Computed values

At the r2SCAN level, the Tl$_{2}$AsSe(211) surface in P4/mmm (remark: perhaps lowered by a distortion) shows a surface energy γ of 0.30 J/m^2. At the r2SCAN level, the CaCu$_{2}$S$_{2}$(10$\bar{1}$2) surface in P$\bar{3}$m1 shows a surface energy γ of 0.48 J/m^2. According to r2SCAN, the Fe$_{7}$Ni$_{3}$(105) surface in P4/mmm has a surface energy γ of 2.39 J/m^2. According to r2SCAN+rVV10, the Bi$_{2}$SnTe$_{4}$(0001) surface in R$\bar{3}$m has a surface energy γ of 0.15 J/m^2.